According to r2SCAN+rVV10 with HSE06 band edges, tetragonal YSi₂(001) on top of rhombohedral CdCN₂(011̄2) (remark: this method failed a lab check: a barrier's change between two metals on one substrate) has an electron barrier of 1.66 eV and a hole barrier of 1.93 eV.
At the r2SCAN+rVV10 with HSE06 band edges level, fcc Cu(111) on top of tetragonal Sr₄P₂O(101), fit 3 (remark: this method failed a lab check: a barrier's change between two metals on one substrate) shows an electron barrier of 0.845 eV and a hole barrier of 1.06 eV.
At the r²SCAN level, HfO₂ covered by LuTi (remark: a learned potential made the glass) shows a work function of the parted electrode of 3.12 eV and a unrelaxed work of separation of 4.28 J/m².
At the r2SCAN+rVV10 with HSE06 band edges level, a film of cubic AlAs(110) on cubic CdS(110) shows a valence offset (film less substrate) of 0.916 eV and a conduction offset (film less substrate) of 0.786 eV.
According to r2SCAN+rVV10, tetragonal AgAlSe₂(110) on a L-Mg₂NF(101) substrate has a work of separation of 1.26 J/m², a shortest distance across of 1.86 Å and an interface dipole of 2.84 eV.
At the r2SCAN+rVV10 with HSE06 band edges level, a film of rhombohedral CrBr₃(0001) on hexagonal MoSe₂(0001) shows a valence offset (film less substrate) of -2.01 eV and a conduction offset (film less substrate) of -0.409 eV.
At the r2SCAN+rVV10 with HSE06 band edges level, Mo0.75W0.25Te2 on SnS2 (remark: unreliable, as it has next to no gap) shows an electron barrier from the lower sheet into the upper of 1.17 eV.
At the r2SCAN+rVV10 with HSE06 band edges level, delafossite PtCoO₂(011̄2) on top of monoclinic ZrO₂(111̄) (remark: this method failed a lab check: a barrier's change between two metals on one substrate) shows an electron barrier of 2.12 eV and a hole barrier of 3.09 eV.
At the r2SCAN+rVV10 level, tetragonal YSi₂(001) on a high-temperature BaGeO₃(001) substrate, fit 2 shows a shortest distance across of 1.93 Å and an interface dipole of 2.54 eV.
According to r2SCAN+rVV10, tetragonal ZrH₂(101) on a NaCl-type NdTe(100) substrate has a work of separation of 1.07 J/m², a shortest distance across of 2.32 Å and a contact potential of 0.642 eV.
At the r2SCAN+rVV10 with HSE06 band edges level, orthorhombic PtGe(101) on top of hexagonal SrCuAs(112̄0) (remark: this method failed a lab check: a barrier's change between two metals on one substrate) shows an electron barrier of 0.545 eV and a hole barrier of -0.0207 eV.
At the r2SCAN+rVV10 with HSE06 band edges level, a film of hexagonal Na₃Sb(101̄0) on orthorhombic Mg₂SiO₄(010) shows a valence offset (film less substrate) of 4.25 eV and a conduction offset (film less substrate) of -1.64 eV.